Simulation summary

| crystal | system | theory | remark | log10 of the equilibrium fractional coverage by the intact molecule, ignoring reactions (400 °C) |
|---|---|---|---|---|
| clean ruthenium (0001) surface | MoCl5 adsorbed on a full inhibitor layer of bis(dimethylamino)dimethylsilane (bound by SiMe2(NMe2)2 → SiC6H17N2* + ½ H2; 1.9 per nm²), less one molecule per cell,, 1.57 nm² supercell, gas pressure 10 Pa | transition-state theory on optB88-vdW//r²SCAN+rVV10 | not checked against measurements; with estimated vibrations | 0.0 |
| amorphous Si<sub>3</sub>N<sub>4</sub> with 4.3×10¹⁴ cm⁻² NH<sub>2</sub> and 4.3×10¹⁴ cm⁻² NH | MoO2Cl2 adsorbed on a full inhibitor layer of hexafluoroacetylacetone (enol) (bound by Hhfac + NH2* → C5HO2F6* + NH3; 1.7 per nm²), 1.16 nm² supercell, gas pressure 10 Pa | transition-state theory on r²SCAN+rVV10 | not checked against measurements; one patch of a glass that a learned potential made; the slab has a lower form; with estimated vibrations | -9.8 |